Calculated properties

MACE-MPA-0 (machine-learned potential) run on YAu in P6₃/mmc finished: min. optical phonon freq. at Γ (imag. as negative) = 61.46 cm^-1
HSE06 hybrid DFT run on Sc2MoAl2Ga in C2/m, +5.4% shear strain between [010] and [100] finished: min. optical phonon freq. at Γ (imag. as negative) = 126.6 cm^-1